Simulation summary

MnNi3Te4 [P-43m]; PBEsol (remark: not the ground state; doubtful: the run may have ended in a false, metastable or unconverged electronic or spin state); ΔHf -0.13 eV/atom
GaZn2NiIr2Zr3 [#8], point defect Sc(Zr) (site 1 of 2), 1 in 9; HSE06; substitution energy E_sub 0.01 eV